First-principles data

[HSE06 hybrid DFT] monoclinic ZrO2 in P21/c, S on O's site, charge -1, spin 1/2, on the O site with 3 Zr at a mean 2.09 Å, about C1 symmetry, nucleus: S with 4 Zr at 2.39 to 3.07 Å and 2 O at 2.69 to 2.72 Å, part of the defect, 2.42 Å from the atom with the most spin: quadrupole coupling constant (QCC) eQV_zz/h for sulfur-33 = -7.28 MHz, ηQ = 0.16, integrated spin magnetization in the atom's Voronoi volume = 0.013 electrons, s-projected spin magnetization within the atom's PAW sphere = -0.001 electrons, Np↑ − Np↓ in the atom's PAW sphere = -0.005 electrons, Nd↑ − Nd↓ in the atom's PAW sphere = 0.004 electrons
[PBEsol on HSE06 geometries] zinc-blende boron nitride, (S_N + C_B) complex, charge +1, spin 1/2, about C3v symmetry, nucleus: S with 3 B at 1.77 Å and 1 C at 1.99 Å, part of the defect, 1.99 Å from the atom with the most spin: quadrupole coupling constant (QCC) eQV_zz/h for sulfur-33 = 3.42 MHz, integrated spin magnetization in the atom's Voronoi volume = 0.167 electrons